| compound | system | functional | remark | ΔE_bulk of the parent phase relative to the m-phase (P21/c) [meV per cation] |
|---|---|---|---|---|
| a free-standing (201) film of 3 cation layers cut from antipolar orthorhombic (Pbca) ZrO2 | indexed on a 10.1 × 5.3 × 5.1 Å cell, bare | LDA on r²SCAN+rVV10 geometries | not checked against measurements | 26.4 |